DFT results

HfTiO4 (I-4m2), +1% biaxial strain in the (001) plane
functional: rSCAN
calculated smallest direct gap: 2.884 eV